Calculated properties

crystal, symmetry, system, method, remark, vertical photoionization energy (hole release from charge +1) [eV]
monoclinic HfO2, P21/c, "Co on Hf's site, net spin 2 μB at charge +1 and 3 μB at charge 0, in a metastable form at charge 0", hybrid DFT (HSE06), the same atoms are lower as another defect; the spin is unsure; a lower electronic state was found; the host also self-traps holes; such energies were too low in their lab check, 1.92